Simulation summary

r2SCAN+rVV10 run on Pb1 Se1 (Cmcm, No. 63) finished: density = 8.36 g/cm³, energy above competing phases = 35 meV/atom, cohesive energy = 3.54 eV/atom [measured: Pb1 Se1 (Fm-3m): cohesive energy 523 kJ/mol, or 2.71 eV per atom (heats of formation); Pb1 Se1 (rock salt, Fm-3m): density 8.3 g/cm³ (300 K)]
DFT (r2SCAN) run on Fe2 La7 Li2 Na1 O16 (Cm, No. 8) finished: density = 6.29 g/cm³, energy above competing phases = -11 meV/atom, cohesive energy = 6.10 eV/atom
r2SCAN+rVV10 run on As4 S2 Se1 (R-3m, No. 166) finished: density = 4.82 g/cm³, energy above competing phases = 90 meV/atom, cohesive energy = 3.05 eV/atom, states at Fermi level = 0.02 per eV per atom
r2SCAN+rVV10 run on Ca4 N4 Ti1 (P-1, No. 2) finished: density = 3.14 g/cm³, energy above competing phases = -51 meV/atom, cohesive energy = 5.07 eV/atom
r2SCAN+U run on Ca1 Fe1 La1 O6 W1 (P1, No. 1) finished: density = 6.84 g/cm³, energy above competing phases = 51 meV/atom
r2SCAN+U run on Mo1 O7 Y3 (C2221, No. 20) finished: density = 5.48 g/cm³, energy above competing phases = 4 meV/atom
optB86b-vdW run on Sn2 Te3 (P-3m1, No. 164) finished: density = 6.49 g/cm³, energy above competing phases = 27 meV/atom, states at Fermi level = 0.41 per eV per atom
DFT (r2SCAN) run on hexagonal NiTe finished: density = 8.36 g/cm³, cohesive energy = 3.61 eV/atom, states at Fermi level = 0.624 per eV per atom [measured: density 8.5 g/cm³ (NiAs type, X-ray density, X-ray powder diffraction), cohesive energy 660 kJ/mol (heats of formation)]
DFT (r2SCAN) run on Ba4 Bi3 O11 (Amm2, No. 38) finished: density = 6.80 g/cm³, energy above competing phases = 78 meV/atom, cohesive energy = 4.50 eV/atom, states at Fermi level = 0.15 per eV per atom
DFT (r2SCAN) run on N2 O1 Ti1 Zn2 (Cmc21, No. 36) finished: density = 5.09 g/cm³, energy above competing phases = 18 meV/atom, cohesive energy = 4.58 eV/atom
r2SCAN+U run on Al1 Mo2 Ni1 O8 (P1, No. 1) finished: density = 5.47 g/cm³, energy above competing phases = 49 meV/atom
DFT (r2SCAN) run on Sr3La2Ge3O12 garnet finished: density = 5.24 g/cm³, cohesive energy = 5.77 eV/atom
vdW-DF-cx run on ordered WTe0.5S1.5 (P3m1, No. 156) finished: density = 8.50 g/cm³, energy above competing phases = 61 meV/atom
r2SCAN+rVV10 run on Sc2 Te1 Y1 (Cmcm, No. 63) finished: density = 5.01 g/cm³, energy above competing phases = 39 meV/atom, cohesive energy = 4.56 eV/atom, states at Fermi level = 0.76 per eV per atom
hybrid DFT (HSE06) run on S2 Tb2 Te1 (Pnma, No. 62) finished: density = 6.96 g/cm³, energy above competing phases = 57 meV/atom
DFT (r2SCAN) run on Ag1 Cd3 (P-6m2, No. 187) finished: density = 9.21 g/cm³, energy above competing phases = 20 meV/atom, cohesive energy = 1.55 eV/atom, states at Fermi level = 0.27 per eV per atom
DFT (r2SCAN) run on Ca2 Cu3 Rh1 (R-3m, No. 166) finished: density = 6.15 g/cm³, energy above competing phases = -23 meV/atom, cohesive energy = 3.81 eV/atom, states at Fermi level = 0.32 per eV per atom
r2SCAN+rVV10 run on Bi2 Te1 Y3 (Immm, No. 71) finished: density = 7.37 g/cm³, energy above competing phases = -1 meV/atom, cohesive energy = 4.73 eV/atom, states at Fermi level = 0.32 per eV per atom
DFT-PBEsol run on As3 Bi4 Se1 (Pm, No. 6) finished: density = 8.77 g/cm³, energy above competing phases = 35 meV/atom, states at Fermi level = 0.39 per eV per atom
DFT (r2SCAN) run on C3 Hf2 Zr1 (P-3m1, No. 164) finished: density = 10.56 g/cm³, energy above competing phases = 3 meV/atom, cohesive energy = 7.93 eV/atom, states at Fermi level = 0.12 per eV per atom
DFT (r2SCAN) run on Ba3 O12 Ta4 (Im-3m, No. 229) finished: density = 8.33 g/cm³, energy above competing phases = 26 meV/atom, cohesive energy = 7.00 eV/atom, states at Fermi level = 0.18 per eV per atom
r2SCAN+U run on CrVO4-type VPO4 (Cmcm) finished: density = 3.75 g/cm³, energy above competing phases = -46 meV/atom
DFT (r2SCAN) run on Ca2 Mn1 O4 (I4/mmm, No. 139) finished: density = 4.12 g/cm³, energy above competing phases = 6 meV/atom, cohesive energy = 5.48 eV/atom [measured: density 4.067 g/cm³ (K2NiF4 type, powder, 298 K, from measured lattice constants, X-ray density)]
r2SCAN+rVV10 run on lithium niobite (LiNbO2) finished: density = 5.80 g/cm³, energy above competing phases = -124 meV/atom, cohesive energy = 6.16 eV/atom
r2SCAN+rVV10 run on Bi2 Sc5 Tl2 (Cmce, No. 64) finished: density = 7.88 g/cm³, energy above competing phases = -21 meV/atom, cohesive energy = 4.06 eV/atom, states at Fermi level = 0.52 per eV per atom
r2SCAN+rVV10 run on Co1 Hf2 V3 (R-3m, No. 166) finished: density = 10.29 g/cm³, energy above competing phases = -17 meV/atom, cohesive energy = 5.68 eV/atom, states at Fermi level = 0.50 per eV per atom
r2SCAN+U run on Cu5 O13 Rb1 V3 (P-1, No. 2) finished: density = 4.73 g/cm³, energy above competing phases = 8 meV/atom
HSE06+D3 run on Br2 Rh1 Th2 (R-3m, No. 166) finished: density = 8.40 g/cm³, energy above competing phases = 47 meV/atom
DFT (r2SCAN) run on B1 Co3 Fe1 Y1 (P6/mmm, No. 191) finished: density = 7.33 g/cm³, energy above competing phases = 74 meV/atom, cohesive energy = 5.10 eV/atom, states at Fermi level = 0.68 per eV per atom
DFT (r2SCAN) run on B3 Co1 Cr1 (Cmcm, No. 63) finished: density = 6.21 g/cm³, energy above competing phases = 6 meV/atom, cohesive energy = 5.68 eV/atom, states at Fermi level = 0.36 per eV per atom
DFT (r2SCAN) run on Al1 Co2 O4 (Imma, No. 74) finished: density = 5.28 g/cm³, energy above competing phases = 0 meV/atom, cohesive energy = 5.53 eV/atom
DFT (r2SCAN) run on Dy1 Ga1 (Cmcm, No. 63) finished: density = 8.16 g/cm³, energy above competing phases = -39 meV/atom, states at Fermi level = 0.55 per eV per atom